Computed values

crystal, symmetry, system, theory, remark, result
ordered EuRh2As0.5P1.5, No. 38, -, optB86b-vdW+U, doubtful, N(E) within ~0.2 eV of EF 0.572 states/eV per atom
CaCu2In, Fm-3m, -, AM05, -, N(E) within ~0.2 eV of EF 0.467 states/eV per atom; Fermi-surface average of vF 7.312 10⁵ m/s
ordered Ga0.875Al0.125, No. 225, -, r2SCAN, -, N(E) within ~0.2 eV of EF 0.380 states/eV per atom
ZnPt5P, P4/mmm, -, r²SCAN+SOC, -, N(E) within ~0.2 eV of EF 0.427 states/eV per atom
Cu2GaGeLa, No. 107, -, HSE06, -, N(E) within ~0.2 eV of EF 0.311 states/eV per atom
HfWZn4, No. 216, -, r2SCAN, -, N(E) within ~0.2 eV of EF 0.422 states/eV per atom
TaVPt6, Cmmm, +2.4% biaxial strain in the (001) plane, HSE12s, -, N(E) within ~0.2 eV of EF 0.440 states/eV per atom; electron spin polarization in an energy window around EF 14.79 %; maximum spin magnetic moment on a single atom 1.924 Bohr magnetons; strain energy per atom 56.78 meV per atom; mean in-plane normal stress in the tension-positive convention 10.66 GPa
ordered ZrS0.5SeTe0.5, No. 8, -1% uniaxial strain parallel to [010], GAM, -, N(E) within ~0.2 eV of EF 0.112 states/eV per atom
Ba2AlAu, Amm2, -, mBEEF, -, N(E) within ~0.2 eV of EF 0.683 states/eV per atom; Fermi-surface average of vF 3.352 10⁵ m/s
Ag2CaIn, No. 225, -, r2SCAN, -, N(E) within ~0.2 eV of EF 0.411 states/eV per atom; Fermi-surface average of vF 8.335 10⁵ m/s; Drude plasma energy ħω_p averaged over directions 6.378 eV; ρ0λ averaged over transport directions 11.53 10⁻¹⁶ Ω m²
SbTiW2, No. 131, -, BEEF-vdW, -, N(E) within ~0.2 eV of EF 0.544 states/eV per atom
Li3Pb, No. 225, at 3 gigapascals, r2SCAN, -, N(E) within ~0.2 eV of EF 0.288 states/eV per atom; Fermi-surface average of vF 9.101 10⁵ m/s